DFT results

Within PBE, FeNiB2 [Pmn21, no. 31] (-1.2% (001) biaxial strain) is found to have an elastic strain energy of 3.411 meV atom⁻¹ and an average in-plane stress (σxx + σyy)/2 (tensile > 0) of -5.850 GPa.

Within PW91, zincblende indium arsenide [F-43m, no. 216] (+1.2% (111) biaxial strain) (remark: doubtful: it includes the strain energy of another functional's geometry) is found to have an elastic strain energy of -3.674 meV atom⁻¹.

Cu2ScAlO4 [P-6m2] (+1.5% biaxial strain in the (11-20) plane) was studied in MACE-MPA-0 (machine-learned potential), where its elastic strain energy equals 4.977 meV atom⁻¹ and its average in-plane stress (σxx + σyy)/2 (tensile > 0) equals 4.429 GPa.

Within LDA, SnSe2 [Ibam] (+0.5% uniaxial strain along [100]) is found to have an elastic strain energy of 0.029 meV atom⁻¹ and a longitudinal stress in uniaxial tension (+) or compression (−) of 0.068 GPa.

TaNb2P3 [Imm2, no. 44] (strained +2.25% in shear between [010] and [100]) was studied in PBEsol, where its elastic strain energy equals 4.971 meV atom⁻¹ and its stress in shear equals 4.559 GPa.

Within PET-OMAD-S (machine-learned potential), Ti3CN2 [Immm, no. 71] (-2.4% (001) biaxial strain) is found to have an elastic strain energy of 20.54 meV atom⁻¹ and an average in-plane stress (σxx + σyy)/2 (tensile > 0) of -15.01 GPa.

Within PET-OMat-S (machine-learned potential), monoclinic hafnium oxide [P21/c, no. 14] (+4.5% (001) biaxial strain) is found to have an elastic strain energy of 53.73 meV atom⁻¹ and an average in-plane stress (σxx + σyy)/2 (tensile > 0) of 15.22 GPa.

ordered In0.5Sc0.5N [Pna21, no. 33] (uniaxial ε_[100] = +2.4%, ε⊥ = 0) was studied in PET-OMAD-S (machine-learned potential), where its elastic strain energy equals 5.402 meV atom⁻¹ and its longitudinal stress in uniaxial tension (+) or compression (−) equals 4.753 GPa.

In4P3N [P-43m] (+0.8% biaxial strain in the (001) plane) was studied in PBE, where its elastic strain energy equals 0.794 meV atom⁻¹ and its average in-plane stress (σxx + σyy)/2 (tensile > 0) equals 0.720 GPa.

Within r2SCAN, In4Ga2P3As3 [Cm, no. 8] (uniaxial ε_[001] = +2%, ε⊥ = 0) is found to have an elastic strain energy of 3.048 meV atom⁻¹ and a longitudinal stress in uniaxial tension (+) or compression (−) of 1.990 GPa.

Within PBE, an atomically thin sheet of BiNbSe4 (in-plane uniaxial ε = +0.75%, ⊥ shortest lattice translation) is found to have an elastic strain energy of 0.454 meV atom⁻¹ and a uniaxial membrane stress (negative in compression) of 0.436 N/m.

Y2TaNbO8 [C2, no. 5] ([010] axis strained uniaxially by -3%) was studied in PW91, where its elastic strain energy equals 6.927 meV atom⁻¹ and its longitudinal stress in uniaxial tension (+) or compression (−) equals -6.048 GPa.

Y3Sc2In3N8 [Cm, no. 8] ((010) in-plane biaxial strain of +3%, no out-of-plane cell relaxation) was studied in r2SCAN, where its elastic strain energy equals 29.30 meV atom⁻¹ and its average in-plane stress (σxx + σyy)/2 (tensile > 0) equals 11.49 GPa.

Within CHGNet 0.3.0 (machine-learned potential), Ag3CuCo2Sn2 [Amm2, no. 38] ([100] axis strained uniaxially by -3%) is found to have an elastic strain energy of 4.079 meV atom⁻¹ and a longitudinal stress in uniaxial tension (+) or compression (−) of -2.611 GPa.

CdHgSTe [Pmm2, no. 25] (-1% (001) biaxial strain) was studied in Stillinger-Weber (force field), where its elastic strain energy equals 1.063 meV atom⁻¹ and its average in-plane stress (σxx + σyy)/2 (tensile > 0) equals -0.584 GPa.

Sc5InN6 [C2/m, no. 12] (+0.8% (001) biaxial strain) was studied in MACE-MPA-0+D3(BJ) (machine-learned potential), where its elastic strain energy equals 1.940 meV atom⁻¹ and its average in-plane stress (σxx + σyy)/2 (tensile > 0) equals 3.348 GPa.

SnSiO4 [Cmmm] (+1% biaxial strain in the (001) plane) was studied in rigid-ion Morse (force field), where its elastic strain energy equals 2.996 meV atom⁻¹ and its average in-plane stress (σxx + σyy)/2 (tensile > 0) equals 4.699 GPa.

Within rigid-ion Morse (force field), rhombohedral BaTiO3 [R3m] (+3% biaxial strain in the (0001) plane) (remark: doubtful) is found to have an elastic strain energy of 25.16 meV atom⁻¹ and an average in-plane stress (σxx + σyy)/2 (tensile > 0) of 9.926 GPa.

Within PET-MAD-S 1.6+D3(BJ) (machine-learned potential), cubic perovskite barium zirconate ((001) in-plane biaxial strain of +3%, no out-of-plane cell relaxation) is found to have an elastic strain energy of 29.37 meV atom⁻¹ and an average in-plane stress (σxx + σyy)/2 (tensile > 0) of 9.842 GPa.

Within MACE-MPA-0 (machine-learned potential), ordered Cd0.5Zn0.5Te [P-4m2, no. 115] (uniaxial ε_[100] = -1.5%, ε⊥ = 0) is found to have an elastic strain energy of 1.542 meV atom⁻¹ and a longitudinal stress in uniaxial tension (+) or compression (−) of -1.006 GPa.

β-NaFeO2-type magnesium silicon nitride (+1% (010) biaxial strain) was studied in PET-OMat-S (machine-learned potential), where its elastic strain energy equals 1.945 meV atom⁻¹ and its average in-plane stress (σxx + σyy)/2 (tensile > 0) equals 2.883 GPa.

Within PBEsol, TaNb3AsP3 [Cm, no. 8] (+3% (001) biaxial strain) is found to have an elastic strain energy of 27.72 meV atom⁻¹ and an average in-plane stress (σxx + σyy)/2 (tensile > 0) of 9.218 GPa.

Within PBE, KMgSb [P4/nmm, no. 129] (-1% (001) biaxial strain) is found to have an elastic strain energy of 1.065 meV atom⁻¹ and an average in-plane stress (σxx + σyy)/2 (tensile > 0) of -0.523 GPa.

Within PBE, Cr2Fe2C [P4/mmm, no. 123] ([001] axis strained uniaxially by -2%) (remark: doubtful) is found to have an elastic strain energy of 7.972 meV atom⁻¹ and a longitudinal stress in uniaxial tension (+) or compression (−) of -11.92 GPa.

alpha-Ta2C [P-3m1] (-1.5% biaxial strain in the (0001) plane) was studied in LDA, where its elastic strain energy equals 11.75 meV atom⁻¹ and its average in-plane stress (σxx + σyy)/2 (tensile > 0) equals -9.601 GPa.

Within PET-MAD-S 1.6+D3(BJ) (machine-learned potential), Y2Sc3Al2N7 [R3m, no. 160] ((0001) in-plane biaxial strain of +1%, no out-of-plane cell relaxation) is found to have an elastic strain energy of 3.483 meV atom⁻¹ and an average in-plane stress (σxx + σyy)/2 (tensile > 0) of 4.824 GPa.

niobium pentoxide [Pmmn, no. 59] ((010) in-plane biaxial strain of -3%, no out-of-plane cell relaxation) was studied in PET-OMat-S (machine-learned potential), where its elastic strain energy equals 27.66 meV atom⁻¹ and its average in-plane stress (σxx + σyy)/2 (tensile > 0) equals -11.17 GPa.

Within PET-OMat-S (machine-learned potential), epsilon-Fe2N-type ditungsten carbide (-1.2% (10-10) biaxial strain) is found to have an elastic strain energy of 5.991 meV atom⁻¹ and an average in-plane stress (σxx + σyy)/2 (tensile > 0) of -6.518 GPa.

rubidium aluminate [Fd-3m, no. 227] (+3% (110) biaxial strain) was studied in PET-OMAD-S (machine-learned potential), where its elastic strain energy equals 16.43 meV atom⁻¹ and its average in-plane stress (σxx + σyy)/2 (tensile > 0) equals 5.170 GPa.

ordered Hf0.25Ti0.75O2 [C222, no. 21] ((010) in-plane biaxial strain of +4.5%, no out-of-plane cell relaxation) was studied in GFN1-xTB (tight binding), where its elastic strain energy equals 38.06 meV atom⁻¹ and its average in-plane stress (σxx + σyy)/2 (tensile > 0) equals 11.03 GPa.

Within PBE, strontium magnesium tungstate [I4/m, no. 87] (+2% (001) biaxial strain) is found to have an elastic strain energy of 6.633 meV atom⁻¹ and an average in-plane stress (σxx + σyy)/2 (tensile > 0) of 4.032 GPa.

Cu2SnS3 [Cc] (+1.6% biaxial strain in the (100) plane, other dimensions held) was studied in PBE+D3, where its elastic strain energy equals 5.604 meV atom⁻¹ and its average in-plane stress (σxx + σyy)/2 (tensile > 0) equals 2.664 GPa.